formula & space group & functional & result \\
\hline
MgZr$_{2}$Ir$_{2}$ & Immm & r2SCAN & resistivity–mean free path product along the worst axis 18.6 ×10⁻¹⁶ Ω m² \\
Pd$_{2}$PtTe$_{4}$ & C2/m & r2SCAN & width of the photon-energy range with hyperbolic dispersion 0.00 eV; absorptive part ε$_{2}$ of the interband dielectric function averaged from 800 to 2500 nm 54 \\
Nb$_{6}$Ru$_{5}$Pt & C2/m & r2SCAN & bare intraband plasma frequency ħω_p 3.72 eV; minimum principal-axis bare plasma energy ħω_p,min 3.10 eV; lowest-energy plasmon 11.85 eV; solar absorptance of an opaque sample 37 %; daylight transmission at 10 nm thickness 11 %; width of the photon-energy range with hyperbolic dispersion 0.00 eV \\
AgAlCl$_{4}$ & I$\bar{4}$ & r2SCAN+rVV10 & elastic constant C$_{16}$ -2.4 GPa \\